Task: estimate the PW91 result for 3C-SiC (remark: doubtful: it includes the strain energy of another functional's geometry).
Answer: ΔE (vs. R3m phase) 0.35 meV/atom

Q: What does r²SCAN give for tetragonal TiSrO3 (space group P4mm, #99) (remark: doubtful: it includes the strain energy of another functional's geometry)?
A: The ΔE (vs. R3m phase) is 0.61 meV/atom.

Task: estimate the r²SCAN result for SnGe (space group F-43m) (remark: doubtful: it includes the strain energy of another functional's geometry).
Answer: ΔE (vs. R3m phase) -76.64 meV/atom

Q: What does PBEsol give for MgCdTe2 (space group P-4m2)?
A: The ΔE (vs. R3m phase) is 1.20 meV/atom.

Task: estimate the BLYP result for orthorhombic TiPbO3 (space group Amm2, #38).
Answer: ΔE (vs. R3m phase) -4.28 meV/atom

Q: What does SCAN give for Pb2SSe (space group R-3m) (remark: doubtful: it includes the strain energy of another functional's geometry)?
A: The ΔE (vs. R3m phase) is -241.6 meV/atom.

Task: estimate the PBE result for CaBi2O4 (space group Imma).
Answer: ΔE (vs. R3m phase) -22.34 meV/atom

Q: What does SCAN give for calcium titanate-type Al2MgO4 (remark: doubtful: it includes the strain energy of another functional's geometry)?
A: The ΔE (vs. R3m phase) is 49.86 meV/atom.